Computed values

Ga3Si2HSe3 in P-3m1, gap: own, wavelength: 589, thickness: 500 | r2SCAN+D4 | computed blueshift of the optical absorption onset from the electronic band gap 0.57 eV | computed Kane parameter Ep for the transition across the lowest direct bandgap 1.90 eV
ordered Ga0.5Al0.5Sb in P3m1, gap: own, wavelength: 589, thickness: 500 | DFT (r2SCAN) | computed blueshift of the optical absorption onset from the electronic band gap 0.27 eV | computed Kane parameter Ep for the transition across the lowest direct bandgap 4.47 eV | difference in optical absorption threshold between polarizations 0.35 eV | α(589 nm) 11.24 per μm | maximum theoretical power conversion efficiency (PCE) of a solar absorber layer 500 nm thick 12.1 % | n(589 nm) 4.27
Au2CuK3As2 in C2/m, gap: HSE06, wavelength: 589, thickness: 500 | an independent-particle absorption spectrum (r2SCAN, shifted to HSE06's gap) | computed blueshift of the optical absorption onset from the electronic band gap 0.13 eV | n(589 nm) 3.59 | optical birefringence at 589 nm 1.075
AgLuSe2 in P-42_1m, gap: HSE06, wavelength: 589, thickness: 500 | an independent-particle absorption spectrum (r2SCAN, shifted to HSE06's gap) | computed blueshift of the optical absorption onset from the electronic band gap 0.54 eV | difference in optical absorption threshold between polarizations 0.00 eV | α(589 nm) 0.00 per μm | maximum theoretical power conversion efficiency (PCE) of a solar absorber layer 500 nm thick 10.1 % | n(589 nm) 3.05 | optical birefringence at 589 nm 0.052
KNbO2 in P63/mmc, gap: HSE06, wavelength: 589, thickness: 500 | an independent-particle absorption spectrum (r2SCAN, shifted to HSE06's gap) | computed blueshift of the optical absorption onset from the electronic band gap 0.43 eV | difference in optical absorption threshold between polarizations 0.31 eV | α(589 nm) 0.00 per μm | maximum theoretical power conversion efficiency (PCE) of a solar absorber layer 500 nm thick 13.0 %
CaBaSi in Pnma, gap: own, wavelength: 589, thickness: 500 | DFT (r2SCAN) | computed blueshift of the optical absorption onset from the electronic band gap 0.03 eV | computed Kane parameter Ep for the transition across the lowest direct bandgap 0.90 eV | difference in optical absorption threshold between polarizations 0.41 eV | α(589 nm) 42.19 per μm | maximum theoretical power conversion efficiency (PCE) of a solar absorber layer 500 nm thick 18.5 % | n(589 nm) 3.63
TlAuC4N4 in C2/m, gap: own, wavelength: 589, thickness: 500 | DFT (r2SCAN) | computed blueshift of the optical absorption onset from the electronic band gap 0.20 eV | computed Kane parameter Ep for the transition across the lowest direct bandgap 0.90 eV | difference in optical absorption threshold between polarizations 0.73 eV | α(589 nm) 0.00 per μm | maximum theoretical power conversion efficiency (PCE) of a solar absorber layer 500 nm thick 0.0 % | n(589 nm) 1.85
Ti2Na12SiS12 in P-42_1c, gap: HSE06, wavelength: 589, thickness: 500 | an independent-particle absorption spectrum (r2SCAN, shifted to HSE06's gap) | computed blueshift of the optical absorption onset from the electronic band gap 0.00 eV | n(589 nm) 2.13 | optical birefringence at 589 nm 0.052
ZrPbS3 in Pnma, gap: HSE06, wavelength: 589, thickness: 500 | an independent-particle absorption spectrum (r2SCAN, shifted to HSE06's gap) | computed blueshift of the optical absorption onset from the electronic band gap 0.40 eV | n(589 nm) 3.87 | optical birefringence at 589 nm 0.080
NaTiON in Pmmn, gap: HSE06, wavelength: 589, thickness: 500 | an independent-particle absorption spectrum (r2SCAN, shifted to HSE06's gap) | computed blueshift of the optical absorption onset from the electronic band gap 0.00 eV | difference in optical absorption threshold between polarizations 2.60 eV | α(589 nm) 6.49 per μm | maximum theoretical power conversion efficiency (PCE) of a solar absorber layer 500 nm thick 32.2 %
Na3Br3Cl2O4 in C2/m, gap: HSE06, wavelength: 589, thickness: 500 | an independent-particle absorption spectrum (r2SCAN, shifted to HSE06's gap) | computed blueshift of the optical absorption onset from the electronic band gap 0.00 eV | difference in optical absorption threshold between polarizations 0.14 eV | α(589 nm) 0.00 per μm | maximum theoretical power conversion efficiency (PCE) of a solar absorber layer 500 nm thick 2.7 % | n(589 nm) 1.96 | optical birefringence at 589 nm 0.777
Ag3Na3Sb2 in R-3m, gap: HSE06, wavelength: 589, thickness: 500 | an independent-particle absorption spectrum (PBE, shifted to HSE06's gap) | computed blueshift of the optical absorption onset from the electronic band gap 0.30 eV | difference in optical absorption threshold between polarizations 0.11 eV | α(589 nm) 57.55 per μm | maximum theoretical power conversion efficiency (PCE) of a solar absorber layer 500 nm thick 19.4 %
CsTl(NO3)2 in Pmm2, gap: HSE06, wavelength: 589, thickness: 500 | an independent-particle absorption spectrum (r2SCAN, shifted to HSE06's gap) | computed blueshift of the optical absorption onset from the electronic band gap 0.86 eV | α(589 nm) 0.00 per μm | maximum theoretical power conversion efficiency (PCE) of a solar absorber layer 500 nm thick 0.0 % | Abbe number (νd) 37.9
K2Pd3Te4 in R-3m, gap: HSE06, wavelength: 589, thickness: 500 | an independent-particle absorption spectrum (r2SCAN+rVV10, shifted to HSE06's gap) | computed blueshift of the optical absorption onset from the electronic band gap 0.68 eV | difference in optical absorption threshold between polarizations 0.62 eV | α(589 nm) 28.12 per μm | maximum theoretical power conversion efficiency (PCE) of a solar absorber layer 500 nm thick 17.4 % | n(589 nm) 3.37 | optical birefringence at 589 nm 1.212
RbK2TeO3F in Cm, gap: HSE06, wavelength: 532, thickness: 500 | an independent-particle absorption spectrum (r2SCAN, shifted to HSE06's gap) | computed blueshift of the optical absorption onset from the electronic band gap 0.00 eV | difference in optical absorption threshold between polarizations 0.15 eV | α(532 nm) 0.00 per μm | maximum theoretical power conversion efficiency (PCE) of a solar absorber layer 500 nm thick 0.0 % | Abbe number (νd) 32.5
indium trichloride in C2/m | an independent-particle absorption spectrum (r2SCAN+rVV10, shifted to G0W0's gap) | computed blueshift of the optical absorption onset from the electronic band gap 0.12 eV
caesium hexafluorohafnate in P-3m1, gap: own, wavelength: 589, thickness: 500 | DFT (r2SCAN) | computed blueshift of the optical absorption onset from the electronic band gap 0.18 eV | computed Kane parameter Ep for the transition across the lowest direct bandgap 0.64 eV | difference in optical absorption threshold between polarizations 0.09 eV | α(589 nm) 0.00 per μm | maximum theoretical power conversion efficiency (PCE) of a solar absorber layer 500 nm thick 0.0 % | n(589 nm) 1.56
antifluorite dipotassium monoxide, gap: G0W0, wavelength: 589, thickness: 500 | an independent-particle absorption spectrum (r2SCAN, shifted to G0W0's gap) | computed blueshift of the optical absorption onset from the electronic band gap 0.46 eV | n(589 nm) 1.71 | optical birefringence at 589 nm 0.000
LiNa2Sb in P6_3/mmc, gap: HSE06, wavelength: 760, thickness: 500 | an independent-particle absorption spectrum (r2SCAN, shifted to HSE06's gap) | computed blueshift of the optical absorption onset from the electronic band gap 0.10 eV | difference in optical absorption threshold between polarizations 0.58 eV
Tl3NbTe4 in I-43m, gap: HSE06, wavelength: 589, thickness: 500 | an independent-particle absorption spectrum (r2SCAN+rVV10, shifted to HSE06's gap) | computed blueshift of the optical absorption onset from the electronic band gap 0.02 eV | difference in optical absorption threshold between polarizations 0.00 eV | α(589 nm) 4.83 per μm | maximum theoretical power conversion efficiency (PCE) of a solar absorber layer 500 nm thick 25.5 %
ScYCl3 in C2/m, gap: own, wavelength: 1550, thickness: 500 | r2SCAN+rVV10 | computed blueshift of the optical absorption onset from the electronic band gap 0.10 eV | difference in optical absorption threshold between polarizations 0.06 eV | α(1550 nm) 0.00 per μm | maximum theoretical power conversion efficiency (PCE) of a solar absorber layer 500 nm thick 26.6 % | n(1550 nm) 3.27 | optical birefringence at 1550 nm 0.295
rhombohedral strontium monouranate | DFT (r2SCAN) | computed blueshift of the optical absorption onset from the electronic band gap 0.32 eV
Ag3Cs3Sb2 in R-3m, gap: HSE06, wavelength: 589, thickness: 500 | an independent-particle absorption spectrum (PBE, shifted to HSE06's gap) | computed blueshift of the optical absorption onset from the electronic band gap 0.12 eV | difference in optical absorption threshold between polarizations 0.03 eV | α(589 nm) 1.55 per μm | maximum theoretical power conversion efficiency (PCE) of a solar absorber layer 500 nm thick 19.8 %
MgTeCl6 in R3, gap: G0W0, wavelength: 226, thickness: 500 | an independent-particle absorption spectrum (r2SCAN+rVV10, shifted to G0W0's gap) | computed blueshift of the optical absorption onset from the electronic band gap 0.06 eV | optical birefringence at 226 nm 0.926